When LaAg2Sn2 (P21/m) is calculated with r²SCAN, the N(EF) with SOC is 0.41 per eV per atom.
When Ba₂Pt₄CuIn₃ (P4̄m2, tetragonal) is calculated with r²SCAN, the N(EF) with SOC is 0.50 per eV per atom.
We ran r²SCAN on ZrSnS2 (P63/mmc) and found that its N(EF) with SOC is 0.34 per eV per atom.
When CePtIn (P6̄2m, hexagonal) is calculated with r²SCAN, the N(EF) with SOC is 1.47 per eV per atom.